DFT results

[r²SCAN] Ga₂AlAs₃ (#156) (remark: without LO-TO splitting): maximum zone-center phonon frequency (no LO-TO splitting) = 371 1/cm
[r2SCAN+D3(BJ)-ATM] GaTiLa₂O₆ (#123), at a pressure of 10 GPa: net magnetization = 0.1 μ_B/atom